Simulation summary

At the RPBE ΔSCF on r²SCAN+rVV10 geometries level, a surface Ir atom (bonded to 9 Ir, and to C of the adsorbate; 1.2 Å below the adsorbate-free surface's top heavy atom; one of 2 alike) beside reacted GaMe3 (split into CH3Ga (on Ir) and 2 × CH3 (on Ir)) on p(2×2)-O/Ir(111) (0.25 ML, fcc hollow) (coverage 0.98 per nm²) (remark: its lab check passed, but had no case like this; other products may be lower) shows an Ir 4f7/2 core-level binding energy relative to E_F (calibrated against one experimental peak) of 60.39 eV and an E_B(Ir 4f7/2) − E_B(substrate Ir 4f7/2) of -0.42 eV.